Calculated properties

Formula, Symmetry, Case, Functional, Result
Y2Cu5Bi, Amm2, -, r2SCAN meta-GGA, calculated density 7.82 g/cc; formation energy with respect to competing phases 36 meV atom⁻¹; cohesive energy of the solid 4.14 eV/atom; density of states at the Fermi level 0.38 per eV per atom
Sb3S4, P2_1/m, -, r²SCAN+rVV10, calculated density 4.50 g/cc; formation energy with respect to competing phases 115 meV atom⁻¹; cohesive energy of the solid 3.14 eV/atom; density of states at the Fermi level 0.13 per eV per atom
ordered W0.5Mo0.5N2, Pm-3n, nonmagnetic calculation, r2SCAN meta-GGA, calculated density 3.09 g/cc; cohesive energy of the solid 5.66 eV/atom
CuZnV2O6, P1, -, r²SCAN+U, calculated density 5.35 g/cc; formation energy with respect to competing phases 34 meV atom⁻¹
ScTiPt2, Cm, -, r2SCAN meta-GGA, calculated density 11.64 g/cc; formation energy with respect to competing phases 7 meV atom⁻¹; density of states at the Fermi level 0.35 per eV per atom
NiSbO(PO4), C2/c, -, r²SCAN+U+rVV10, calculated density 5.16 g/cc; formation energy with respect to competing phases 3 meV atom⁻¹
YbBr2, P-3m1, -, r²SCAN+rVV10, calculated density 5.87 g/cc; cohesive energy of the solid 3.92 eV/atom
IrSb2O5, C2/c, -, r²SCAN+rVV10, calculated density 8.82 g/cc; formation energy with respect to competing phases 154 meV atom⁻¹; cohesive energy of the solid 4.64 eV/atom; density of states at the Fermi level 0.12 per eV per atom
Ga2TaO5, Pca2_1, -, r2SCAN meta-GGA, calculated density 7.13 g/cc; formation energy with respect to competing phases 35 meV atom⁻¹; cohesive energy of the solid 5.90 eV/atom
ScNi2Pd4, Cmmm, -, DFT (PBEsol), calculated density 10.07 g/cc; formation energy with respect to competing phases 42 meV atom⁻¹; density of states at the Fermi level 0.80 per eV per atom
La2Ni2Se5, Pnma, -, r²SCAN+rVV10, calculated density 6.58 g/cc; formation energy with respect to competing phases 66 meV atom⁻¹; cohesive energy of the solid 4.94 eV/atom
Ir8W7Se36, P3, nonmagnetic calculation, r²SCAN+rVV10, calculated density 8.75 g/cc; cohesive energy of the solid 4.69 eV/atom
Li5CuO3, P3m1, -, r2SCAN meta-GGA, calculated density 3.18 g/cc; formation energy with respect to competing phases 137 meV atom⁻¹; cohesive energy of the solid 3.87 eV/atom
Li5Fe4SiO4(PO4)3, P1, -, r²SCAN+U, calculated density 3.13 g/cc; formation energy with respect to competing phases 66 meV atom⁻¹
CuMnTeO4F2, Pna2_1, -, r²SCAN+U, calculated density 5.36 g/cc; formation energy with respect to competing phases 56 meV atom⁻¹
ScW4B, Pmmn, -, r2SCAN meta-GGA, calculated density 14.39 g/cc; formation energy with respect to competing phases 45 meV atom⁻¹; cohesive energy of the solid 7.20 eV/atom; density of states at the Fermi level 0.40 per eV per atom